Calculated properties

With HSE06, we obtain for PdSr2 (001) [No. 62] (14.5 Å film) a work function φ of 2.55 eV. Calculations on a (100) film of CuMg4Zn (about 13 Å thick, with Ca for the outermost Mg) with PBEsol yield a work function φ of 2.90 eV. Calculations on CuMgNiY (110) [No. 216] (6.9 Å film) with LDA yield a work function φ of 3.12 eV. With PBEsol, we obtain for Co2Ga5Hf (100) [No. 139] (5.9 Å film) a work function φ of 4.52 eV.